| Compound | Space group | Case | Method | Remark | Result | observed |
|---|---|---|---|---|---|---|
| Mo3RuNi2Si3 | P3m1 | - | WC | - | density of states N(E) averaged over approximately E_F ± 0.2 eV 0.306 states/eV per atom | - |
| MnRhNiSn | F-43m | (111) in-plane biaxial strain of +2% | PBEsol | - | density of states N(E) averaged over approximately E_F ± 0.2 eV 0.756 states/eV per atom; average v_F 4.021 10⁵ m/s; spin polarization near the Fermi level -31.41 %; maximum local spin moment 3.528 μ_B; E_strain 11.04 meV atom⁻¹; direction-averaged in-plane stress σ_ip (positive for tension) 6.126 GPa | - |
| monoclinic NbTe2 | C2/m | +1.6% biaxial strain in the (001) plane | r2SCAN+rVV10 | - | density of states N(E) averaged over approximately E_F ± 0.2 eV 0.400 states/eV per atom | - |
| TaSTe | P-6m2 | - | LDA (VWN) | - | density of states N(E) averaged over approximately E_F ± 0.2 eV 1.108 states/eV per atom | - |
| KInSn2O6 | P4/mmm | 5 GPa | PBEsol | - | density of states N(E) averaged over approximately E_F ± 0.2 eV 0.026 states/eV per atom | - |
| HfSnP2Cl2 | Pm | - | PBEsol | - | density of states N(E) averaged over approximately E_F ± 0.2 eV 0.418 states/eV per atom | - |
| NiAs-type chromium monotelluride | - | +2% strain along [11-20], no Poisson relaxation | r2SCAN | - | density of states N(E) averaged over approximately E_F ± 0.2 eV 0.365 states/eV per atom; average v_F 4.158 10⁵ m/s; spin polarization near the Fermi level 99.98 %; maximum local spin moment 3.867 μ_B; E_strain 2.533 meV atom⁻¹; uniaxial stress σ (positive in tension) 1.685 GPa | unstrained CrTe (NiAs type, P63/mmc): ordered moment = 2.45 μB (for Cr) |
| Co2PtNiSi4 | Pm | -1.2% uniaxial strain along [010] | PBEsol | - | density of states N(E) averaged over approximately E_F ± 0.2 eV 0.270 states/eV per atom; E_strain 0.585 meV atom⁻¹; uniaxial stress σ (positive in tension) -0.889 GPa | - |
| BiSbS3 | Immm | - | r2SCAN | doubtful | density of states N(E) averaged over approximately E_F ± 0.2 eV 0.324 states/eV per atom | - |
| Ru2IrNi | Pmm2 | +0.5% [100] uniaxial strain | WC | - | density of states N(E) averaged over approximately E_F ± 0.2 eV 1.178 states/eV per atom; average v_F 3.132 10⁵ m/s | - |
| AuTe2I | Pmma | -3% biaxial strain parallel to (001), zero out-of-plane strain | PBE | doubtful | density of states N(E) averaged over approximately E_F ± 0.2 eV 0.143 states/eV per atom | - |
| AuCu3Sn4 | C2/m | +1.6% biaxial strain in the (001) plane, other dimensions held | r2SCAN | - | density of states N(E) averaged over approximately E_F ± 0.2 eV 0.318 states/eV per atom; E_strain 6.116 meV atom⁻¹; direction-averaged in-plane stress σ_ip (positive for tension) 2.979 GPa | - |
| LiPt | Pm-3m | - | PBE | - | density of states N(E) averaged over approximately E_F ± 0.2 eV 0.350 states/eV per atom; average v_F 10.22 10⁵ m/s; G_Hill 47.25 GPa; isotropic Young's modulus in the Voigt–Reuss–Hill (VRH) scheme 124.0 GPa; elastic constant C11 146.9 GPa; elastic constant C12 92.12 GPa | - |
| AlB2-type HfB2 | P6/mmm | - | rSCAN | - | density of states N(E) averaged over approximately E_F ± 0.2 eV 0.091 states/eV per atom | - |
| Fe2Co3Ag3 | P4mm | +1.5% strain along [001], no Poisson relaxation | PBEsol | - | density of states N(E) averaged over approximately E_F ± 0.2 eV 0.794 states/eV per atom; maximum local spin moment 2.843 μ_B | - |
| HfVPtSe6 | P3m1 | - | PBE | - | density of states N(E) averaged over approximately E_F ± 0.2 eV 0.321 states/eV per atom; spin polarization near the Fermi level 65.82 %; maximum local spin moment 1.766 μ_B | - |
| ordered ZrSe0.5Te1.5 | P3m1 | - | optB88-vdW | doubtful | density of states N(E) averaged over approximately E_F ± 0.2 eV 0.232 states/eV per atom | - |
| CuCdGa4Bi4 | C222 | 4.5 GPa | PBEsol | - | density of states N(E) averaged over approximately E_F ± 0.2 eV 0.418 states/eV per atom | - |
| Hf4Al2CN | P-3m1 | +0.5% biaxial strain in the (0001) plane | PBE | - | density of states N(E) averaged over approximately E_F ± 0.2 eV 0.359 states/eV per atom | - |
| InSrH3 | Pm-3m | - | PBEsol | - | density of states N(E) averaged over approximately E_F ± 0.2 eV 0.333 states/eV per atom | - |
| AuIn8Sb | C222 | - | PBE | - | density of states N(E) averaged over approximately E_F ± 0.2 eV 0.478 states/eV per atom | - |
| Hf2Fe4SnC | P4/mmm | - | PBE | doubtful | density of states N(E) averaged over approximately E_F ± 0.2 eV 0.204 states/eV per atom | - |
| Ta2WMoP4 | P3m1 | - | rSCAN | - | density of states N(E) averaged over approximately E_F ± 0.2 eV 0.410 states/eV per atom | - |
| CaZrCd4Sb4 | P2/m | - | PBE | doubtful | density of states N(E) averaged over approximately E_F ± 0.2 eV 0.346 states/eV per atom | - |